Task: estimate the r2SCAN+rVV10 result for a short-circuited Al(111)/wurtzite GaN(0001)/Al(111) capacitor (8 cation planes thick, fcc Al strained to fit the film, single domain) (remark: not checked against measurements; an electrode reconstructed; an interface reacted).
Answer: normal component of the zero-field polarization for the geometry of the film's central layers, measured from the centrosymmetric layered hexagonal structure 134.1 μC/cm² and out-of-plane strain ε_zz in the middle of the film (vs. bulk at the same in-plane lattice constants) -0.1 %